First-principles data

Nb2W3Mo4 (P-3m1) by DFT-r2SCAN → lattice constant a 4.492 angstrom, c-axis lattice parameter 8.329 angstrom, mass per unit volume 12.79 g/cc, mean NN distance 2.735 angstrom
MgZnSi2O6 (I222) by DFT (LDA) (remark: doubtful: it includes the strain energy of another functional's geometry) → enthalpy of mixing ΔH_mix from the Ibam end members ZnSiO₃ and MgSiO₃ -3.596 meV/atom
Be₂Si₂PSb₃ (No. 5) by r2SCAN+D4 → calculated lowest direct band-gap energy E_dir 0.943 eV
MoW₄Nb (No. 2) by DFT-PBEsol → average volume per atom 15.9 Å3/atom